Calculated properties

Compound; Space group; System; Method; Remark; Result
hcp Ba; No. 194; starting from the Cmcm structure; HSEsol; doubtful; mean Fermi velocity 3.443 10⁵ m/s
L12 AgCu₃; No. 221; keeping the PdCu₃ lattice; DFT (r2SCAN); doubtful; mean Fermi velocity 9.387 10⁵ m/s
tetragonal MgAu₂Sn; No. 123; -; BEEF-vdW; doubtful; mean Fermi velocity 10.69 10⁵ m/s
tetragonal RhPt; No. 123; -; hybrid DFT (HSE06); doubtful; mean Fermi velocity 4.642 10⁵ m/s
L12 Ni₃Ge; -; (111) in-plane biaxial strain of -4.5%, no out-of-plane cell relaxation; DFT-LDA; -; "mean Fermi velocity 1.676 10⁵ m/s; energy relative to the unstrained cell 91.45 meV/atom; mean in-plane stress, positive in tension -35.63 GPa"
TaCu2Al; P4/mmm; on the lattice of TaCo2Al; WC; -; mean Fermi velocity 5.907 10⁵ m/s
SrPd; R-3m; -; HISS+SOC; doubtful; mean Fermi velocity 3.941 10⁵ m/s
tetragonal Mg₂LiNi; No. 123; -; WC; doubtful; mean Fermi velocity 4.904 10⁵ m/s
tetragonal TiNb₂Ga; No. 123; -; DFT (PBEsol); doubtful; mean Fermi velocity 2.882 10⁵ m/s
tetragonal TaZnSi₂; No. 123; keeping the TaZnAl₂ lattice; r2SCAN+rVV10; doubtful; mean Fermi velocity 5.737 10⁵ m/s
orthorhombic CaSrGaSi; No. 38; -; vdW-DF; doubtful; mean Fermi velocity 3.792 10⁵ m/s
tetragonal ScNb₂Zn; No. 123; -; DFT (PBEsol); doubtful; mean Fermi velocity 2.572 10⁵ m/s
CsIrS2; R-3m; -; DFT (PBEsol); -; mean Fermi velocity 2.835 10⁵ m/s
L12 PtPd3; Pm-3m; -3% biaxial strain in the (001) plane; MS-B86bl; doubtful; mean Fermi velocity 2.731 10⁵ m/s
In2PtAg; P4/mmm; -; LAK; doubtful; mean Fermi velocity 10.70 10⁵ m/s
AgIn2Sn; P4mm; -; SCAN; doubtful; mean Fermi velocity 9.050 10⁵ m/s
rhombohedral SrPdCu₂; No. 166; -; WC; -; mean Fermi velocity 6.433 10⁵ m/s
tetragonal Sc₂AgGa; No. 123; -; SG4; doubtful; mean Fermi velocity 2.843 10⁵ m/s
cubic NiPt; No. 221; -; LAK; doubtful; mean Fermi velocity 3.227 10⁵ m/s
orthorhombic TaGe; No. 63; keeping the HfGe lattice; r2SCAN+SOC; doubtful; mean Fermi velocity 4.904 10⁵ m/s
orthorhombic LaInZnSn; No. 47; -; SCAN+rVV10; doubtful; mean Fermi velocity 6.596 10⁵ m/s
La2RuSe; R-3m; -; DFT (r2SCAN); doubtful; mean Fermi velocity 1.433 10⁵ m/s
rhombohedral Ca₂CuB; No. 160; -; rSCAN; doubtful; mean Fermi velocity 3.510 10⁵ m/s
cubic Ca₂PtPd; No. 225; -; DFT (PBEsol); doubtful; mean Fermi velocity 5.352 10⁵ m/s